Calculated properties

ZnCr2TeSe3 [R-3m] | DFT-r2SCAN | density: 5.71 g/cm³ | energy above competing phases: 24 meV/atom | cohesive energy: 3.36 eV/atom
Ti2ClF7 [Cm] | r2SCAN+rVV10 | volume: 14.7 Å³/atom